Pt2Si3 in P-4c2 by r2SCAN meta-GGA => E_form -0.16 eV/atom